Computed values

formula	symmetry	method	result	experimental value
ordered Nb0.8Ta0.2N	No. 139	DFT (r2SCAN)	volume 10.8 Å³/atom	-
ordered In0.5Al0.5N	No. 156	HSE06@PBE	computed E_gap 2.05 eV	In0.5Al0.5N (alloy, wurtzite, P63mc): optical gap = 2.56 eV (film, sputtered on sapphire, degenerate n-type 10^20-10^21 cm-3, Burstein-Moss shifted)